- triclinic PdNiPt₄Ir₆ (P-1): vdW-DF2 (remark: doubtful: it includes the strain energy of another functional's geometry) energy of mixing from Ir3Pt2Ni and Ir3Pt2Pd in the C2/m structure 3.116 meV/atom